First-principles data

At the DFT-r2SCAN level, Ba3Ca12Nb16O48Rb (Fm-3) shows a shear elastic modulus of 88 GPa and an elastic modulus (E) of 228 GPa.
At the r²SCAN with the gap of HSE06, with independent particles level, AgBiTi2O6 (silver bismuth titanium oxide) (R3) shows a k_film(633 nm) of 0.00 and a film refractive index at 633 nm of 2.48.
At the DFT-r2SCAN level, CdGaF5 (C2/c) shows a cell volume per atom of 13.6 Å³ per atom.
At the DFT-r2SCAN level, the (0001) surface plane of C2Hf4N5NaY2 (R-3m) (remark: may be polar) shows an E_surf of 1.80 J/m².
According to DFT-r2SCAN, Fe4Ge2Mn5Se5 (I4/mmm) (remark: the magnetic order is undecided) has a largest local moment of 4.45 μB, a saturation magnetization of 0.62 T, a magnitude of the spin polarisation of the Fermi-level density of states of 24 % and a magnetic energy difference ΔE = E_other − EFM (lowest-energy other order) of -18 meV per magnetic atom.
According to Boltzmann equation in r²SCAN+U, with Mg's mass set to 58.7, MgNiO2 (magnesium nickel oxide) (P4/mmm) (temperature: 300, grain: 20, mass of: Mg, mass: 58.7) has a r2SCAN+U BTE mode-averaged phonon linewidth normalized by frequency at 300 K with mass substitution on one element of 1.44 %, a relative coherence contribution to the lattice thermal conductivity at 300 K (BTE, r2SCAN+U, mass of one element modified) of 0.61 %, a four-phonon scattering fraction for heat-carrying phonons at 300 K (BTE, r2SCAN+U, one element's mass changed) of 6.5 % and a Λ50 at 300 K (phonon BTE, r2SCAN+U, mass of one element changed) of 258.5 nm.
At the r²SCAN+U level, GeO4V2 (Fd-3m) shows a ΔHf of -2.13 eV per atom.
According to DFT-PBEsol, La2MgO6Si (R-3) has a ΔHf of -3.25 eV per atom.
According to DFT-r2SCAN, Ac2Ti2O7 (actinium titanium oxide) (Pnma) has a density of 7.52 g/cm³, a formation energy with respect to competing phases of -20 meV per atom and an atomization energy per atom of 6.94 eV per atom.
At the DFT-r2SCAN level, the (311) surface plane of double perovskite strontium aluminum tantalate (Fm-3m) shows an E_surf of 1.47 J/m².
At the DFT-HSE06 level, Bi2ZnTiO6 (R3) (remark: without LO-TO splitting) shows a highest Γ-point phonon frequency of 711 cm⁻¹.
At the r²SCANh level, CsGaLuO4Rb (I-4) shows a calculated electronic band gap of 4.64 eV.